Simulation summary

Within PBE+U, orthorhombic ordered Ba0.5Ca0.5Cr2O4 [Cmc2_1, orthorhombic] is found to have a length of lattice vector a of 8.338 Å, a cell parameter along the b axis of 16.49 Å and a cell parameter along the c axis of 5.580 Å. A two-dimensional crystal of Mo3S4Se2 was studied in DFT (LDA), where its length of lattice vector a equals 3.161 Å, its cell parameter along the b axis equals 16.41 Å, its mean nearest-neighbour distance equals 2.403 Å, its z_max − z_min of the atomic positions equals 3.268 Å, its shortest Se nearest-neighbour distance equals 2.496 Å and its longest Se bond length in the first coordination shell equals 2.501 Å.